TeZn (P6_422), at 2 GPa | TPSSh | calculated lowest direct bandgap: 1.299 eV [measured: TeZn (F-43m) at ambient pressure: band gap = 2.26 eV (bulk)]
GaO4V (C2/m) | r2SCAN | average volume per atom: 11.4 Å^3/atom
CrPd3 (I4/mmm), -1.6% biaxial strain in the (001) plane | PBEsol | average volume per atom: 13.9 Å^3/atom
Rh7V (P-6m2), on the lattice of VCo7 | r2SCAN+rVV10 | density of states N(E) averaged over approximately EF ± 0.2 eV: 0.807 states/eV per atom